DFT results

We ran r²SCAN+rVV10 on H/Pt(111) with 15.0 H atoms nm⁻² adsorbed on the originally clean surface (0.80 nm^2 surface supercell) (remark: a rebuilt layer, which a real surface needn't reach; from a provisional projection; r2SCAN+rVV10's magnetism here may be an artefact) and found that its mean ICOHP of the intact Pt–Pt back bonds before modification, for surface Pt bonded to 1 H of the added atoms is -1.11 eV and its final-state average ICOHP of the unbroken back bonds to Pt of surface Pt atoms having 1 added H neighbors is -1.01 eV.